Calculated properties

When Zn5S2Se2Te in Imm2, #44 is calculated with PBEsol, the minimum optical phonon frequency ω_min at the Γ point (imaginary modes negative) is 46.85 cm⁻¹.
We ran PET-MAD-S 1.6 (machine-learned potential) on Sr4N2HCl in R-3m and found that its minimum optical phonon frequency ω_min at the Γ point (imaginary modes negative) is 48.95 cm⁻¹.